Computed values

[r2SCAN+rVV10] Sr5PtAg2 (P-1): N(E) within ~0.4 eV of E_F = 0.560 states/eV per atom
[MACE-MPA-0 (machine-learned potential)] BaZn2GeSi (I4mm), neutral Zn-on-Si antisite, 25-atom cell, from the pure elements: defect formation enthalpy ΔH_f = 0.15 eV
[HSE06] NbAu2Ag(11-20) surface (R3m), 4.4-Å-thick slab: workfunction = 4.41 eV
[r2SCAN] HfRuCo2B (P2/m): N(E) within ~0.4 eV of E_F = 0.362 states/eV per atom, spin polarization ratio near the Fermi energy = -38.44 %, largest on-site spin moment = 0.763 Bohr magnetons
[PBEsol] Nb2As3 (C2/m): volume per atom = 18.6 A^3/atom
[r2SCAN+D3(BJ)-ATM+SOC] In2GeTe (I-42d): formation enthalpy = -0.22 eV atom⁻¹
[PBEsol] ordered Mn3Si0.25Ge0.75 (Pm-3m) (remark: doubtful): bulk elastic modulus = 220 GPa
[PBEsol] Ta3W, (110) film, about 9 Å thick: cell parameter a = 4.585 angstrom, unit-cell parameter b = 6.485 angstrom, ⟨d_NN⟩ = 2.720 angstrom, vertical distance between the top and bottom atoms = 6.823 angstrom
[HSE06] Ru2Al3 (I4/mmm), point defect Cu_{Ru}, on 1 of 10 sublattice sites: N(E) within ~0.4 eV of E_F = 0.179 states/eV per atom
[OFR2] Lu2CAt2 (P-3m1), sheet, 1 monolayer (remark: doubtful: it includes the strain energy of another functional's geometry): formation enthalpy = -1.04 eV atom⁻¹
[MN12-SX] Pb2Cd2S3Te (P1), neutral S vacancy (site 2 of 3), 32-atom cell (remark: doubtful): calculated widest gap in the density of states around E_F = 0.655 eV
[SCAN+rVV10] ordered In0.5Ga0.5P0.25Sb0.75 (Amm2): calculated E_LUMO − E_HOMO = 0.000 eV
[PBEsol] Ag2Cu7(11-20) surface (R-3), 4.6-Å-thick slab: γ_surf = 1.55 J m⁻²
[BEEF-vdW] LaPd7 (Fm-3m), point defect La_{i}^0, 32-atom supercell: N(E) within ~0.4 eV of E_F = 0.629 states/eV per atom
[HSE06] VWMoRu (F-43m), point defect Hf_{V}, on 1 of 8 sublattice sites: N(E) within ~0.4 eV of E_F = 0.692 states/eV per atom
[PBEsol] Ca2Pd2In3, (110) film, about 8 Å thick (on the ordered crystal's own axes), with Sr for the outermost Ca: N(E) within ~0.2 eV of E_F = 0.507 states/eV per atom
[evGW0@r2SCAN] PbCO2Cl (C2/m), point defect I_{Cl}, on 1 of 8 sublattice sites: calculated widest gap in the density of states around E_F = 5.362 eV, calculated E_LUMO − E_HOMO = 5.362 eV
[PBEsol] KIrF6(11-20) surface (R-3m), 7.6-Å-thick slab: γ_surf = 0.06 J m⁻²
[r2SCAN] Ga4Al3As6Sb (R3m), point defect Zn_{Ga} (site 1 of 4), on 1 of 12 sublattice sites: cell parameter a = 4.048 angstrom, cell length c = 69.85 angstrom, mean dopant-site bond length (CN = 4) = 2.462 angstrom, volume change per atom = -0.240 %
[HSE06] BeHgS2(010) surface (Pmn21), 7.6-Å-thick slab: γ_surf = 0.27 J m⁻²
[r2SCAN+SOC] BaCu2P2 (I4/mmm), (100) surface, 7.9 Å film (remark: doubtful: it includes the strain energy of another functional's geometry): γ_surf = 0.79 J m⁻²
[HSEsol+SOC] La2Os4GaCu3C2 (I4mm) (remark: doubtful: it includes the strain energy of another functional's geometry): ΔE_mix vs. P4/mmm LaOs2Ga2C and P4/mmm LaOs2Cu2C = -41.81 meV/atom
[LDA] InSn (P-6m2), point defect Pb_{In}, on 1 of 18 sublattice sites (remark: doubtful: it includes the strain energy of another functional's geometry): ΔE_sub = 0.02 eV
[N12-SX] BaSrSi(110) surface (F-43m), 10.9-Å-thick slab: calculated lowest direct band-gap energy E_dir = 0.699 eV
[r2SCAN] Ti2MnRh2CoAl2 (P-4m2), point defect Ni_{Co}, on 1 of 4 sublattice sites (remark: doubtful: the average over energy may be far from the value at the Fermi level itself, and can even change the other way): N(E) within ~0.4 eV of E_F = 0.396 states/eV per atom
[PET-OMat-S (machine-learned potential)] FeCo2 (R3m), neutral Co vacancy (6-fold site), 24-atom cell, Fe-rich: defect formation enthalpy ΔH_f = 0.72 eV
[HSE06] ordered ZnSnP0.5Sb0.5Bi (P1) (remark: doubtful): calculated bandgap energy = 0.25 eV
[HSEsol] Sr2Ni2SnGe3 (Cm): N(E) within ~0.4 eV of E_F = 0.373 states/eV per atom
[HSE06] PdAu(100) surface (Pmma), 11.7-Å-thick slab: calculated bandgap energy = 0.00 eV
[LDA] CuAlSSe (I212121), Sn substituting for Al, 1 in 8: calculated E_LUMO − E_HOMO = 0.000 eV
[r2SCAN+rVV10] In5AlAs2P2Sb2 (Pm): calculated bandgap energy = 0.00 eV
[PBEsol] BaAg2Al(10-10) surface (R-3m), 7.9-Å-thick slab: workfunction = 3.52 eV